{"formula": "Ga2AlN3", "sg": "I-4m2", "xc": "the study of doping limits (r2SCAN, against HSE06's band edges)", "VBM-referenced Fermi energy at the hole-doping limit [eV]": 0.29, "depth of the n-type pinning level below the bottom of the conduction band [eV]": -1.01}
{"formula": "GaLiGeSe4", "sg": "I-4", "xc": "the study of doping limits (r2SCAN+rVV10, against HSE06's band edges)", "VBM-referenced Fermi energy at the hole-doping limit [eV]": 0.73, "depth of the n-type pinning level below the bottom of the conduction band [eV]": 0.93, "doping limit (lesser of n-type and p-type) [eV]": 0.73}
{"formula": "MgSr4Te5", "sg": "I4", "xc": "the study of doping limits (r2SCAN, against HSE06's band edges)", "VBM-referenced Fermi energy at the hole-doping limit [eV]": 0.11, "depth of the n-type pinning level below the bottom of the conduction band [eV]": 0.29, "larger of the doping-limit offsets EC − E_lim(n) and E_lim(p) − EV [eV]": 0.29}
{"formula": "Na2Mg5Al4P8", "sg": "P1", "xc": "the study of doping limits (r2SCAN, against HSE06's band edges)", "VBM-referenced Fermi energy at the hole-doping limit [eV]": 1.84, "depth of the n-type pinning level below the bottom of the conduction band [eV]": 1.26, "doping limit (lesser of n-type and p-type) [eV]": 1.26}
{"formula": "Mg4HgAl2Se8", "sg": "P2", "xc": "the study of doping limits (r2SCAN, against HSE06's band edges)", "VBM-referenced Fermi energy at the hole-doping limit [eV]": 1.13, "depth of the n-type pinning level below the bottom of the conduction band [eV]": 0.72, "doping limit (lesser of n-type and p-type) [eV]": 0.72}
{"formula": "GeW2AsSe4", "sg": "P-6", "xc": "the study of doping limits (r2SCAN+rVV10, against HSE06's band edges)", "VBM-referenced Fermi energy at the hole-doping limit [eV]": -0.50, "depth of the n-type pinning level below the bottom of the conduction band [eV]": -0.06}
{"formula": "GaZnGeN3", "sg": "Cc", "xc": "the study of doping limits (r2SCAN, against HSE06's band edges)", "VBM-referenced Fermi energy at the hole-doping limit [eV]": 1.81, "depth of the n-type pinning level below the bottom of the conduction band [eV]": 0.56, "doping limit (lesser of n-type and p-type) [eV]": 0.56}
{"formula": "Hf2TeSe3", "sg": "P-3m1", "xc": "the study of doping limits (r2SCAN+rVV10, against HSE06's band edges)", "VBM-referenced Fermi energy at the hole-doping limit [eV]": -0.07, "depth of the n-type pinning level below the bottom of the conduction band [eV]": -1.26}
{"formula": "Ga3AlAs4", "sg": "I-42m", "xc": "the study of doping limits (r2SCAN, against HSE06's band edges)", "VBM-referenced Fermi energy at the hole-doping limit [eV]": -0.60, "depth of the n-type pinning level below the bottom of the conduction band [eV]": -0.20}
{"formula": "InSc3Cu4Ba6O10Se4", "sg": "Amm2", "xc": "the study of doping limits (r2SCAN, against HSE06's band edges)", "VBM-referenced Fermi energy at the hole-doping limit [eV]": -0.74, "depth of the n-type pinning level below the bottom of the conduction band [eV]": 2.02}
{"formula": "WBaKN3", "sg": "Cmce", "xc": "the study of doping limits (r2SCAN, against HSE06's band edges)", "VBM-referenced Fermi energy at the hole-doping limit [eV]": 1.43, "depth of the n-type pinning level below the bottom of the conduction band [eV]": -0.29, "doping limit (lesser of n-type and p-type) [eV]": -0.29}
{"formula": "Ga3Te2S", "sg": "Cmcm", "xc": "the study of doping limits (r2SCAN+rVV10, against HSE06's band edges)", "VBM-referenced Fermi energy at the hole-doping limit [eV]": -0.67, "depth of the n-type pinning level below the bottom of the conduction band [eV]": -0.21}
{"formula": "ZrSrB2S6", "sg": "R-3", "xc": "the study of doping limits (r2SCAN, against HSE06's band edges)", "VBM-referenced Fermi energy at the hole-doping limit [eV]": 1.20, "depth of the n-type pinning level below the bottom of the conduction band [eV]": 0.50, "larger of the doping-limit offsets EC − E_lim(n) and E_lim(p) − EV [eV]": 1.20}
{"formula": "Sc2BaS4", "sg": "Pnma", "xc": "the study of doping limits (r2SCAN, against HSE06's band edges)", "VBM-referenced Fermi energy at the hole-doping limit [eV]": -0.16, "depth of the n-type pinning level below the bottom of the conduction band [eV]": -0.41, "larger of the doping-limit offsets EC − E_lim(n) and E_lim(p) − EV [eV]": -0.16}
{"formula": "Ga3Li3SiTe4Se4", "sg": "P2", "xc": "the study of doping limits (r2SCAN+rVV10, against HSE06's band edges)", "VBM-referenced Fermi energy at the hole-doping limit [eV]": 0.88, "depth of the n-type pinning level below the bottom of the conduction band [eV]": 1.14, "doping limit (lesser of n-type and p-type) [eV]": 0.88}
{"formula": "Si5As3H", "sg": "P-3m1", "xc": "the study of doping limits (r2SCAN+rVV10, against HSE06's band edges)", "VBM-referenced Fermi energy at the hole-doping limit [eV]": -0.24, "depth of the n-type pinning level below the bottom of the conduction band [eV]": -0.40, "doping limit (lesser of n-type and p-type) [eV]": -0.40}